Simulation summary

Within r²SCAN, a neutral Mn-on-Pt antisite (4-fold site) in Y2MnPt3Al4 (P-4m2) (30-atom cell, from the pure elements) is found to have a defect formation energy of 2.43 eV.

A neutral Y vacancy (14-fold site) in Y4Rh3Au (P4/mmm) (32-atom cell, from the pure elements) was studied in r2SCAN+SOC (remark: doubtful: it includes the strain energy of another functional's geometry), where its defect formation energy equals 3.20 eV.